First-principles data

ordered Sb$_2$S$_{1.5}$Se$_{1.5}$ (Pmc2$_1$), Te$_\text{Se}$ defect (5-fold site), on 1 of 12 sublattice sites by revPBE+D3(BJ) (remark: doubtful: it includes the strain energy of another functional's geometry) → substitutional energy 0.3 eV